Simulation summary

At the HSE06 on r2SCAN geometries level, an O atom (bonded to 1 In, 1 Ga and 1 Zn at 1.80 to 2.11 Å) in a-InGaZnO (In:Ga:Zn = 1:3:6) (defect-free, quenched sample 1) (remark: such values missed their lab check; a learned potential made the glass) shows a ¹⁷O QCC (C_Q) of 5.95 MHz.
At the HSE06 on r2SCAN geometries level, an O atom (of a hydroxyl; neighbours In at 2.14 Å (which has 5 O), In at 2.31 Å (6 O), In at 2.38 Å (6 O); H at 0.977 Å; 0.98 Å from the defect) at an O vacancy holding two H (charge +2; as one H on metal and a hydroxyl; the missing O was bonded to 2 In, 1 Ga and 1 Zn; nearest metals Ga at 1.8 Å, In at 2.2 Å, Zn at 2.5 Å, In at 2.5 Å and In at 3.6 Å) in a-InGaZnO (In:Ga:Zn = 2:3:1) (remark: such values missed their lab check; a learned potential made the glass; the sign means little, as η is near 1) shows a ¹⁷O QCC (C_Q) of 5.67 MHz and an EFG asymmetry parameter η of 0.97.
According to DFT-r2SCAN, an O atom (bonded to 1 Ga and 2 Zn; 2.69 Å from the defect) at an O vacancy holding one H (charge +1; as H on metal; the missing O was bonded to 1 In, 1 Ga and 1 Zn; nearest metals Ga at 1.7 Å, Zn at 2.1 Å, In at 2.3 Å, Zn at 2.8 Å and Zn at 3.0 Å) in InGaZnO4 with an amorphous structure (remark: such values missed their lab check; a learned potential made the glass) has a ¹⁷O QCC (C_Q) of 2.47 MHz and an EFG asymmetry parameter η of 0.72.
At the LAK on r2SCAN geometries level, an O atom (bonded to 2 In and 1 Ga; 3.10 Å from the defect) at interstitial H (charge -1; as a hydroxyl; nearest metals Zn at 2.5 Å, Zn at 2.5 Å, In at 2.6 Å, In at 2.9 Å and In at 3.0 Å) in a-InGaZnO (In:Ga:Zn = 4:2:3) (remark: such values missed their lab check; a learned potential made the glass; it may ionize in a larger cell; metals trap two of the electrons, and in HSE06 such forms are almost never as stable as charge +1; the sign means little, as η is near 1) shows a ¹⁷O QCC (C_Q) of 3.72 MHz.
According to DFT-r2SCAN, an O atom (bonded to 1 Ga and 3 Zn; 3.74 Å from the defect) at interstitial H (charge +1; as a hydroxyl; nearest metals Zn at 2.5 Å, Zn at 2.6 Å, In at 2.7 Å, In at 2.8 Å and Ga at 2.9 Å) in a-InGaZnO (In:Ga:Zn = 1:1:2) (remark: such values missed their lab check; a learned potential made the glass; includes a lasting rearrangement of the glass) has a ¹⁷O QCC (C_Q) of -2.67 MHz and an EFG asymmetry parameter η of 0.61.
According to LAK on r2SCAN geometries, an O atom (bonded to 2 Ga and 1 Zn; 3.43 Å from the defect) at an O vacancy holding two H (charge +2; as one H on metal and a hydroxyl; the missing O was bonded to 2 Ga and 2 Zn; nearest metals Ga at 1.8 Å, Zn at 2.6 Å, Zn at 2.9 Å, Ga at 3.0 Å and Zn at 3.1 Å) in amorphous GaZnO_x (Ga/Zn = 1/1) (remark: such values missed their lab check; a learned potential made the glass) has a ¹⁷O QCC (C_Q) of 6.44 MHz.
At the r2SCAN with semicore states level, an O atom (bonded to 1 In and 3 Zn at 1.94 to 2.24 Å) in amorphous In-Zn oxide (In:Zn = 1:3) (defect-free, quenched sample 3) (remark: such values missed their lab check; a learned potential made the glass) shows a ¹⁷O QCC (C_Q) of -1.67 MHz.
According to DFT-r2SCAN, an O atom (bonded to 2 Ga and 2 Zn at 1.87 to 2.08 Å) in a-InGaZnO (In:Ga:Zn = 1:3:2) (defect-free, quenched sample 3) (remark: such values missed their lab check; a learned potential made the glass; the sign means little, as η is near 1) has a ¹⁷O QCC (C_Q) of 2.31 MHz and an EFG asymmetry parameter η of 0.93.
According to LAK on r2SCAN geometries, an O atom (bonded to 1 In, 1 Ga and 1 Zn; 2.99 Å from the defect) at an O vacancy (charge +2; the missing O was bonded to 1 In, 1 Ga and 2 Zn; nearest metals Zn at 1.9 Å, In at 2.4 Å, Zn at 2.8 Å, Ga at 2.8 Å and Ga at 3.6 Å) in a-InGaZnO (In:Ga:Zn = 2:1:1) (remark: such values missed their lab check; a learned potential made the glass; includes a lasting rearrangement of the glass) has a ¹⁷O QCC (C_Q) of 5.12 MHz.
At the HSE06 on r2SCAN geometries level, an O atom (bonded to 3 In and 1 Ga; 3.02 Å from the defect) at interstitial H (charge +1; as a hydroxyl; nearest metals In at 2.6 Å, Ga at 2.6 Å, In at 2.7 Å, Ga at 2.7 Å and Ga at 3.0 Å) in amorphous In-Ga-Zn oxide (In:Ga:Zn = 2:2:1) (remark: such values missed their lab check; a learned potential made the glass) shows a ¹⁷O QCC (C_Q) of 2.67 MHz.
According to DFT-r2SCAN, an O atom (bonded to 4 In; 3.64 Å from the defect) at interstitial H (charge -1; as a hydroxyl; nearest metals In at 2.6 Å, In at 2.7 Å, In at 2.8 Å, In at 2.9 Å and In at 3.0 Å) in In2O3 with an amorphous structure (remark: such values missed their lab check; a learned potential made the glass; metals trap two of the electrons, and in HSE06 such forms are almost never as stable as charge +1; includes a lasting rearrangement of the glass) has a ¹⁷O QCC (C_Q) of -2.25 MHz and an EFG asymmetry parameter η of 0.44.
At the HSE06 on r2SCAN geometries level, an O atom (bonded to 1 In and 3 Zn; 3.61 Å from the defect) at an O vacancy (charge 0; the missing O was bonded to 4 In; nearest metals In at 1.9 Å, In at 2.1 Å, In at 2.2 Å, In at 2.4 Å and Zn at 3.5 Å) in amorphous InZnO_x (In/Zn = 1/1) (remark: such values missed their lab check; a learned potential made the glass; it may ionize in a larger cell; the sign means little, as η is near 1) shows a ¹⁷O QCC (C_Q) of -3.41 MHz.
At the DFT-r2SCAN level, an O atom (bonded to 3 Ga; 2.65 Å from the defect) at an O vacancy holding two H (charge +2; as one H on metal and a hydroxyl; the missing O was bonded to 3 Ga; nearest metals Ga at 1.8 Å, Ga at 1.8 Å, Ga at 2.6 Å, Ga at 3.1 Å and Ga at 3.5 Å) in amorphous Ga2O3 (remark: such values missed their lab check; a learned potential made the glass) shows a ¹⁷O QCC (C_Q) of 5.80 MHz and an EFG asymmetry parameter η of 0.50.
According to HSE06 on r2SCAN geometries, an O atom (bonded to 3 In at 2.03 to 2.07 Å) in amorphous InGaO_x (In/Ga = 3/1) (defect-free, quenched sample 2) (remark: such values missed their lab check; a learned potential made the glass) has a ¹⁷O QCC (C_Q) of 5.71 MHz.
According to HSE06 on r2SCAN geometries, an O atom (bonded to 1 In and 3 Zn; 3.06 Å from the defect) at an O vacancy holding one H (charge +1; as H on metal; the missing O was bonded to 4 Zn; nearest metals Zn at 2.0 Å, Zn at 2.0 Å, Zn at 2.0 Å, Zn at 3.0 Å and Zn at 3.4 Å) in amorphous In-Ga-Zn oxide (In:Ga:Zn = 1:1:4) (remark: such values missed their lab check; a learned potential made the glass) has a ¹⁷O QCC (C_Q) of 4.69 MHz.
At the HSE06 on r2SCAN geometries level, an O atom (bonded to 1 In and 2 Ga at 1.85 to 2.13 Å) (the 2nd highest in coupling of 3 such) in amorphous InGaO_x (In/Ga = 1/5) (defect-free, quenched sample 2) (remark: such values missed their lab check; a learned potential made the glass) shows a ¹⁷O QCC (C_Q) of 5.88 MHz.
According to HSE06 on r2SCAN geometries, an O atom (bonded to 2 In and 1 Ga at 1.82 to 2.27 Å) in amorphous In-Ga oxide (In:Ga = 1:1) (defect-free, quenched sample 3) (remark: such values missed their lab check; a learned potential made the glass) has a ¹⁷O QCC (C_Q) of 6.18 MHz.
According to LAK on r2SCAN geometries, an O atom (bonded to 2 In, 1 Ga and 1 Zn; 3.90 Å from the defect) at an O vacancy (charge +2; the missing O was bonded to 3 In and 1 Zn; nearest metals In at 2.3 Å, In at 2.3 Å, Zn at 2.6 Å, In at 2.6 Å and In at 3.7 Å) in a-InGaZnO (In:Ga:Zn = 5:1:3) (remark: such values missed their lab check; a learned potential made the glass) has a ¹⁷O QCC (C_Q) of -2.68 MHz.
According to HSE06 on r2SCAN geometries, an O atom (bonded to 2 In, 1 Ga and 1 Zn; 3.27 Å from the defect) at interstitial H (charge +1; as a hydroxyl; nearest metals Ga at 2.6 Å, In at 2.6 Å, In at 2.6 Å, In at 3.0 Å and Zn at 3.2 Å) in a-InGaZnO (In:Ga:Zn = 3:1:1) (remark: such values missed their lab check; a learned potential made the glass) has a ¹⁷O QCC (C_Q) of -2.30 MHz.
According to LAK on r2SCAN geometries, an O atom (bonded to 2 In and 1 Ga; 3.36 Å from the defect) at an O vacancy (charge 0; the missing O was bonded to 1 In, 1 Ga and 2 Zn; nearest metals In at 1.4 Å, Zn at 1.8 Å, Zn at 2.6 Å, Ga at 3.0 Å and Ga at 3.6 Å) in a-InGaZnO (In:Ga:Zn = 3:1:2) (remark: such values missed their lab check; a learned potential made the glass) has a ¹⁷O QCC (C_Q) of 4.74 MHz.
According to DFT-r2SCAN, an O atom (bonded to 4 In at 2.17 to 2.59 Å) in a-InGaZnO (In:Ga:Zn = 10:1:1) (defect-free, quenched sample 2) (remark: such values missed their lab check; a learned potential made the glass) has a ¹⁷O QCC (C_Q) of 2.78 MHz and an EFG asymmetry parameter η of 0.71.
According to DFT-r2SCAN, an O atom (bonded to 2 In, 1 Ga and 1 Zn; 3.57 Å from the defect) at an O vacancy (charge +2; the missing O was bonded to 2 In and 2 Zn; nearest metals Zn at 1.8 Å, In at 2.3 Å, Zn at 2.9 Å, In at 2.9 Å and Zn at 3.2 Å) in a-InGaZnO (In:Ga:Zn = 2:1:2) (remark: such values missed their lab check; a learned potential made the glass) has a ¹⁷O QCC (C_Q) of -3.79 MHz and an EFG asymmetry parameter η of 0.69.